DFT results

Formula & Space group & Theory & Formation energy [eV per atom] \\
\hline
Sc$_3$Ho$_2$Se$_6$ & C2/m, #12 & r²SCAN+rVV10 & -2.03 \\
Rh$_4$Fe$_5$Ge & C2/m, #12 & r2SCAN & -0.26 \\